Calculated properties

TaMoIr2 (I-4m2) / rev-vdW-DF2 / density of states within about 0.2 eV of the Fermi energy: 0.898 states/eV per atom / ⟨vF⟩: 4.046 10⁵ m/s
SnNi (Cmcm) / DFT-r2SCAN / density of states within about 0.2 eV of the Fermi energy: 0.463 states/eV per atom / ⟨vF⟩: 6.639 10⁵ m/s
RuMoZr (I4mm), at the lattice parameters of ZrTaRu / SOGGA / density of states within about 0.2 eV of the Fermi energy: 1.373 states/eV per atom / ⟨vF⟩: 2.663 10⁵ m/s
TiTa₅C₃ (P3m1) / r²SCAN-L / density of states within about 0.2 eV of the Fermi energy: 0.441 states/eV per atom
Lu2PtAl (Amm2) / DFT-PBEsol / density of states within about 0.2 eV of the Fermi energy: 0.848 states/eV per atom / ⟨vF⟩: 2.865 10⁵ m/s / Voigt–Reuss–Hill shear modulus: 23.61 GPa / VRH Young's modulus: 65.11 GPa / ħω_p (directional average): 3.341 eV / (ρλ)_avg over directions: 14.84 10⁻¹⁶ Ω m²
MnP-type PdSi (Pnma), -3.6% uniaxial strain along [001], other dimensions held / DFT-HSE06 / density of states within about 0.2 eV of the Fermi energy: 0.186 states/eV per atom / strain-induced change in total energy: 17.04 meV atom⁻¹ / stress along the uniaxial loading direction (positive for tension): -10.93 GPa
BiSr₂H₂ (I4/mmm) / DFT-r2SCAN / density of states within about 0.2 eV of the Fermi energy: 0.151 states/eV per atom
Ta5Pt (C2/m), +1.5% biaxial strain in the (100) plane / DFT-PBEsol / density of states within about 0.2 eV of the Fermi energy: 0.689 states/eV per atom / strain-induced change in total energy: 7.114 meV atom⁻¹ / average in-plane normal stress (+ tensile, − compressive): 4.291 GPa